Calculated properties

At the r²SCAN+rVV10 level, atomic H adsorbed on Mo(110), with half a layer of O in threefold hollows (2×1) (coverage of 0.89 × 10¹⁴ cm⁻²) shows a shortest bond from adsorbate H to surface Mo of 1.87 Å.